Calculated properties

* AlCl3 adsorbed on Al/Rh-terminated RhAl(110) precovered with 15.8 Rh per nm², 1.01 nm² cell: rev-vdW-DF2 (remark: an adsorbed state may be short-lived) shortest Al–Rh bond length between adsorbate and surface 2.45 angstrom, shortest Cl–Rh bond length between adsorbate and surface 2.46 angstrom, r_max(Al–Cl), adsorbate-internal bonds 2.23 angstrom
* adsorbed AlH3(N(CH3)3) on Rh(111) bearing 9.9 preadsorbed F per nm², 1.01 nm² of surface per periodic cell: rev-vdW-DF2 (remark: an adsorbed state may be short-lived; it may split as it lands) shortest Al–Rh bond length between adsorbate and surface 2.42 angstrom, shortest H–Rh bond length between adsorbate and surface 1.64 angstrom, Al–N bond length in the adsorbate 1.94 angstrom, C–N bond length in the adsorbate 1.50 angstrom, Al–H bond length in the adsorbate 1.84 angstrom